Compound	Space group	System	Functional	Remark	Result
MgCdSe2	Cm	-	PET-OMat-S (machine-learned potential)	-	volume 28.4 Å³/atom
Cs₃PO₂S₂	Imm2	-	DFT (r2SCAN)	without LO-TO splitting	top optical phonon 1074 cm-1
FrKBr₂	R3̄m	-	PET-MAD-S 1.6+D3(BJ) (machine-learned potential)	-	volume 42.5 Å³/atom
GeSi3C3Sn	R3m	-	DFT-PBEsol	without LO-TO splitting	top optical phonon 816 cm-1
ordered Mg₀.₅Zn₀.₅La	P4/mmm	-	DFT (r2SCAN)	-	resistivity times mean free path, ρλ (in the basal plane) 21.39 10⁻¹⁶ Ω m²; resistivity times mean free path, ρλ (along c) 13.97 10⁻¹⁶ Ω m²
Hf₂TiSe₃Te₃	P3m1	uniaxial [112̄0] strain of +1.5%	rVV10	-	volume 27.7 Å³/atom
CuAgIn₄	P4/mmm	using the AuAgIn₄ cell parameters	DFT-PBEsol	-	lowest optical phonon at the zone centre (negative if imaginary) 58.20 cm⁻¹
hcp Mg	P63/mmc	-1.2% uniaxial strain along [11-20]	EAM (force field)	-	energy relative to the unstrained cell 0.586 meV/atom; uniaxial stress, positive in tension -0.680 GPa